First-principles data

CaLaAu in I4mm by DFT (r2SCAN) -> V/N 31.1 Å3/atom
AuBa₈Ni₂ in No. 12 by DFT (r2SCAN) -> average QTAIM atomic volume of Ba 49.7 Å3, average QTAIM atomic volume of Ni 41.3 Å3, average QTAIM atomic volume of Au 54.5 Å3
In₇Mg₄Sn in No. 2 by DFT (r2SCAN) -> average QTAIM atomic volume of Mg 8.9 Å3, average QTAIM atomic volume of In 31.6 Å3, average QTAIM atomic volume of Sn 32.4 Å3
Ba₂CaI₂O₂ in No. 139 by r2SCAN+rVV10 -> ab-plane hole mass 1.1 mₑ, hole effective mass along the c axis 12 mₑ
H₂KPS₂ in No. 15 by DFT (r2SCAN) -> P–H nearest-neighbor distance 1.41 Å, P–S nearest-neighbor distance 2.00 Å, K–S nearest-neighbor distance 3.22 Å
C₉H₁₀O₃ in No. 4 by r2SCAN+rVV10 -> energy spacing of the two uppermost valence bands 0.03 eV
Al₂CoFe₂Hf₂Ir in No. 115, 193Ir Mössbauer spectrum by DFT (r2SCAN) -> Ir Mössbauer isomer shift with respect to iridium metal 0.85 mm/s
AgLa₂Pd in No. 11 by DFT (r2SCAN) -> hyperbolic spectral bandwidth Δ(ħω) 0.00 eV, average imaginary part of the interband relative permittivity (800–2500 nm) 31
Ca₃Cu₃Ga₈ in No. 71 by DFT (r2SCAN) -> worst-axis resistivity scaling figure of merit ρ0 × λ 23.8 ×10⁻¹⁶ Ω m²
Fe₅NbZr₄ in No. 123 by DFT (r2SCAN) -> DOS at the Fermi level 0.52 per eV per atom
CaH4C4O6 in C2221 by DFT (r2SCAN) -> band gap pressure coefficient -8.4 meV/GPa, calculated change in band gap per unit volumetric strain 0.44 eV, calculated change in the smallest direct energy gap per unit volumetric strain 0.11 eV, bulk modulus 52.5 GPa
2H-TaSe2 in P63/mmc by r2SCAN+rVV10 -> effective mass of electrons in the (001) plane 1.4 mₑ, me*[001] 10 mₑ
C₂₁H₃₀AuF₆Sb in No. 146 by r2SCAN+rVV10 -> principal EFG component Vzz at the Sb site -0.26 ×10²¹ V/m², EFG asymmetry parameter η at the Sb site 0.00, unsigned quadrupole coupling constant (QCC) of Sb 3.38 MHz, position of the highest-frequency peak in the antimony NQR spectrum 1.01 MHz
BaPtSn in P213 by DFT (r2SCAN) -> V/N 30.5 Å3/atom
Cs₂F₆KTb in No. 87 by DFT (r2SCAN) -> effective mass of electrons in the (001) plane 0.47 mₑ, me*[001] 0.52 mₑ
Be₄CrIr in No. 216 by DFT (r2SCAN) -> ε″ (interband, 0.5 eV) 12, ε″ (interband, 0.75 eV) 18, ε″ (interband, 1 eV) 17, ε″ (interband, 1.25 eV) 13, ε″ (interband, 1.5 eV) 16, ε″ (interband, 2 eV) 16
Na3Pr2TmSe6 in C2/m by r2SCAN+rVV10 -> electron density-of-states effective mass 1.3 mₑ, CB effective density of states at 300 K 3.7e+19 cm^-3, energy separation to the next conduction band 0.32 eV, hole effective mass 1.1 mₑ, density of states effective mass of holes 2.4 mₑ, Nv at 300 K 9.2e+19 cm^-3
ordered Rb₀.₅K₀.₅HCl₂ in No. 97 by DFT (r2SCAN) -> average QTAIM atomic volume of Rb 27.3 Å3, average QTAIM atomic volume of K 22.6 Å3, average QTAIM atomic volume of H 2.8 Å3, average QTAIM atomic volume of Cl 35.9 Å3
layered antiperovskite Br₃Li₇O₂ in No. 139 by DFT (r2SCAN) -> number of 2p electrons per oxygen atom in filled states 5.5, occupied O 2p band centre relative to the VBM -0.65 eV, number of 4p electrons per bromine atom in filled states 5.7, occupied Br 4p band centre relative to the VBM -2.56 eV
C₅H₉Br₄FeN₂ in No. 4 by r2SCAN+rVV10 -> electron effective mass me* at 2° from c 14 mₑ, me* at 2° from the (100) plane normal 24 mₑ
Al₄CuPd₅ in No. 123 by DFT (r2SCAN) -> reflectance at a wavelength of 450 nm 35 %, reflectance at a wavelength of 550 nm 62 %, reflectance at a wavelength of 633 nm 73 %, reflectance at a wavelength of 650 nm 75 %
F₉Tl₃VZn₂ in No. 164 by r2SCAN+U -> number of 3d electrons per vanadium atom in filled states 3.4, occupied V 3d band centre relative to the VBM -0.63 eV, number of 2p electrons per fluorine atom in filled states 5.7, occupied F 2p band centre relative to the VBM -5.80 eV
TlSrYCl6 in P-31c by r2SCAN+rVV10 shifted to the HSE06 gap -> real part of the refractive index at 589 nm with the electric field perpendicular to c 1.78, refractive index along the c axis at 589 nm 1.75
K₂O₂Pt in No. 36 by DFT (r2SCAN) -> average QTAIM atomic volume of K 17.9 Å3, average QTAIM atomic volume of Pt 21.5 Å3, average QTAIM atomic volume of O 13.3 Å3
F₈La₂Ra in No. 12 by DFT (r2SCAN) -> energy spacing of the two uppermost valence bands 0.00 eV
Ca₂Co₂GeN in No. 71 by DFT (r2SCAN) -> bulk modulus B0 85 GPa
B₆TiW₄ in No. 65 by DFT (r2SCAN) -> ε″ (interband, 0.5 eV) 78, ε″ (interband, 0.75 eV) 70, ε″ (interband, 1 eV) 60, ε″ (interband, 1.25 eV) 39, ε″ (interband, 1.5 eV) 33, ε″ (interband, 2 eV) 21
YHfGa6 in P4/mmm by DFT (r2SCAN) -> V/N 17.9 Å3/atom
FrMn₅Se₈ in No. 12 by DFT (r2SCAN) -> calculated energy gap 0.00 eV
ordered Ga₀.₂₅Al₀.₇₅N in No. 215 by r2SCAN shifted to the HSE06 gap -> energy at which direct absorption first reaches 10 per micrometre 5.39 eV, 589 nm absorption coefficient due to k-conserving transitions 0.00 per μm, ideal solar cell efficiency η (thickness L = 0.5 μm, direct absorption) 0.0 %
I₂ORb₄ in No. 139 by r2SCAN+rVV10 -> Rb–O nearest-neighbor distance 2.68 Å, Rb–I nearest-neighbor distance 3.72 Å
Ge₄Pt₂Rh in No. 12 by DFT (r2SCAN) -> Drude plasma frequency 3.61 eV, rms electron group velocity at EF 6.21 ×10⁵ m/s, ρ0λ product 24.6 ×10⁻¹⁶ Ω m², smallest principal plasma frequency 2.40 eV, max. plasma freq. 4.62 eV, ρλ product along the best axis 15.6 ×10⁻¹⁶ Ω m²